Simulation summary

Within optB88-vdW, the (10-10) surface of KRhSe2 in P-3m1 (6.6 Å film) is found to have a CBM depth below vacuum of 4.08 eV. A Sb atom occupying a Ge lattice site (next to 3 Ge and 1 Sn) in ordered Sn0.6Ge0.4 in No. 8 (1 out of 12) was studied in DFT-LDA, where its average DOS within approximately ±0.4 eV of the Fermi level equals 0.136 states/eV per atom. an AlCuNiZr(11-20) slab in No. 187 (10.3-Å-thick slab) was studied in optPBE-vdW, where its WF equals 4.48 eV. Within GGA-PBEsol, a BiInTe(010) slab in No. 62 (8.9-Å-thick slab) (remark: doubtful) is found to have a WF of 4.29 eV. Within AM05, A15 Cr3Ir is found to have an average DOS within approximately ±0.4 eV of the Fermi level of 1.373 states/eV per atom. BiCdHf in No. 69 was studied in r²SCAN, where its volume equals 24.8 Å3/atom. An Ir atom occupying a Zn lattice site in LN-type zinc metatitanate (1 out of 8) was studied in r²SCAN+D3(BJ)-ATM, where its substitution energy E_sub equals 4.06 eV. A neutral vacant Mg site (site 1 of 3) in Ga2Mg3O6 in No. 160 (cell size N_atoms = 33) was studied in r²SCAN, where its average nearest-neighbor outward relaxation at the defect site equals 0.152 Å and its maximum displacement of a host atom from its unrelaxed position equals 0.171 Å. Within HISS, a bcc gold(311) slab (12.2-Å-thick slab) (remark: doubtful: it includes the strain energy of another functional's geometry) is found to have a surface formation energy of 0.89 J m⁻². As measured, Au (fcc, Fm-3m) has a mean surface energy of 1.4 J/m². an ordered Zr0.5Ti0.5Pd(110) slab in No. 123 (13.0-Å-thick slab) was studied in HSEsol, where its average DOS within approximately ±0.2 eV of the Fermi level equals 0.700 states/eV per atom. Within r²SCAN+rVV10, Ir5TaW4 in No. 123 is found to have an average DOS within approximately ±0.2 eV of the Fermi level of 0.485 states/eV per atom. A freestanding sheet of SnS (tin(II) sulfide) in No. 36 (layer count 5) was studied in r²SCAN, where its VBM depth below vacuum equals 4.74 eV. Experimentally, SnS (Pnma) has an ionisation energy of 4.71 eV (single crystal, 300 K, XPS).